DFT results

[r2SCAN+rVV10] hydroxylated m-ZrO2(-111) (4.5 bridging OH nm⁻²), reaction O-H* + O-ZrBr3* → (O)2ZrBr2* + HBr (later ligand exchange; following O-H* + ZrBr4 → O-ZrBr3* + HBr; the grafted Zr is bonded to two O and one OH of the surface), 1.33 nm² cell (remark: not checked against measurements; may be largely strain): energy needed to release the adsorbed product into the gas phase = 0.57 eV
[r2SCAN+rVV10] α-cristobalite SiO2(101) at 4.9 NH2/nm², etch step (*O)3SiF + HF(g) + H2O(g) → (*O)2SiF2 + *OH + H2O(g) (HF breaking the Si-O back bond, with H2O as the proton's relay), 1.63 nm² cell (remark: not checked against measurements; a better way to the gas may need less; the surface is metastable, as it has a lower form): energy required to desorb the volatile reaction product = 0.49 eV
[rev-vdW-DF2//r2SCAN+rVV10] RuAl(110) with 9.0 F per nm² on its terrace, etch step *RuF4 + *F → RuF5(g) (the Ru is an adatom, and takes F from the terrace), 1.00 nm² cell (remark: not checked against measurements; includes a rearrangement of the surface; its electronic state is in doubt; other bonds change too; r2SCAN+rVV10's magnetism here may be an artefact; the open-shell product is less sure): energy of the desorbed gaseous product relative to its adsorbed state = 5.66 eV